When the recoil ejection of Zn from the surface of rearranged form of amorphous InGaZnO4 with OH, then modified (OH replaced by Br: 3.4 per nm²) (kick along the outward normal to the Zn atom, which has 3 Zn-O and 1 Zn-Br bonds to the surface and lies 1.80 Å below the highest atom, 1.16 nm² cell at 0 K, one trajectory after a recoil of 13.34 eV) is calculated with r2SCAN molecular dynamics (remark: a learned potential made the glass), the rise of the Zn (at 73.02 fs) is 3.53 Å, the rise of the Zn (at 89.52 fs) is 4.04 Å, the rise of the Zn (at 109.02 fs) is 4.53 Å, the rise of the Zn (at 136.02 fs) is 5.02 Å, the rise of the Zn (at 175.02 fs) is 5.52 Å and the rise of the Zn (at 235.02 fs) is 6.01 Å.